DFT results

| formula | symmetry | case | method | remark | vertical photoionization energy (hole release from charge +2) [eV] |
|---|---|---|---|---|---|
| ordered Hf0.5Zr0.5O2 | Pc, No. 7 | Fe dopant on a Hf site, total spin moment of 4 μB in the +2 charge state and 5 μB in the +1 charge state, with a metastable structure in the +1 charge state | DD-r2SCAN | the same atoms are lower as another defect; a lower electronic state was found; the host also self-traps holes; such values missed their lab check | 2.14 |